Computed values

Formula  Symmetry  System  Functional  Remark  Result
Al4Fe5W  P4/mmm, No. 123  (101) surface, film thickness 5.6 Å  GGA-PBEsol  -  mean nearest-neighbour distance 2.423 Å; geometric slab thickness excluding atomic radii 5.105 Å; smallest interatomic separation 2.381 Å
MnFe6Ga6  Immm  -  BEEF-vdW  -  electronic DOS in a window of about ±0.4 eV centered on the Fermi energy 0.520 states/eV per atom; near-EF spin polarization -30.98 %; largest on-site spin moment 3.676 μ_B
CuMgO2  Cmme, No. 67  -  BEEF-vdW  -  electronic DOS in a window of about ±0.4 eV centered on the Fermi energy 0.280 states/eV per atom
InSb2Se  P-1, No. 2  (010) surface, film thickness 14.0 Å  HSE06 hybrid DFT  -  E_vac − E_CBM 3.79 eV
In8Pt6Si  R-3, No. 148  -  GGA-PBEsol  -  V/N 19.2 A^3/atom
Zr3Ge2  P4/mbm  Hf substituting for Zr (4-fold site), 1 in 18  r2SCAN meta-GGA  -  electronic DOS in a window of about ±0.4 eV centered on the Fermi energy 0.679 states/eV per atom
VSnS4  Pmn21  sheet, 1 layer  r2SCAN+D3(BJ)  -  net magnetization 0.17 Bohr magnetons per atom
AlBaFSi  P4/nmm, No. 129  (100) surface, film thickness 12.6 Å  HSE06 hybrid DFT  -  E_vac − E_CBM 3.08 eV
MnP-type PW  -  (110) surface, film thickness 8.4 Å  GGA-PBEsol  -  surface energy per unit area 2.60 J/m2
LiSe2Tl  I-42d, No. 122  (110) surface, film thickness 4.2 Å  HSE06 hybrid DFT  -  E_vac − E_CBM 4.01 eV
IrSiTa  Pnma, No. 62  niobium substituting for tantalum (Nb_Ta), 1/8 substitution  r2SCAN meta-GGA  -  unit-cell parameter a 6.403 Å; b-axis length 3.783 Å; c 7.276 Å; ⟨d⟩ from the doped site to its 15 NNs 2.952 Å; ΔV/V (per-atom volumes) 0.105 %
Ir3Rh5  Pmm2, No. 25  neutral iridium vacancy (V_Ir) (site 1 of 2), simulation box of 32 atoms  r2SCAN meta-GGA  -  mean outward displacement of first-shell atoms from the defect site -0.030 Å; maximum atomic displacement in the host lattice 0.044 Å
Ca3IrSn3  P-1, No. 2  neutral calcium vacancy (V_Ca) (8-fold site), simulation box of 28 atoms  HSE06 hybrid DFT  -  electronic DOS in a window of about ±0.4 eV centered on the Fermi energy 0.382 states/eV per atom
TiPd4  I4/m  (110) surface, 4.4 Å film  r2SCAN+SOC  -  WF 4.72 eV
AlCr  P4/nmm, No. 129  neutral chromium vacancy (V_Cr), simulation box of 32 atoms  LAK  doubtful: the cells may be in different spin or electronic states, so their differences needn't come from the stated change  electronic DOS in a window of about ±0.4 eV centered on the Fermi energy 0.361 states/eV per atom
AgIn5  Cmmm, No. 65  -  GGA-PBEsol  -  electronic DOS in a window of about ±0.2 eV centered on the Fermi energy 0.418 states/eV per atom